{"formula": "ordered InP0.375As0.625", "sg": "Amm2", "case": "Amm2 configuration, 54% heteroatomic pairs", "xc": "DFT-PBEsol", "configurational energy relative to the ordered Amm2 structure containing 42% unlike pairs [meV per atom]": 0.583}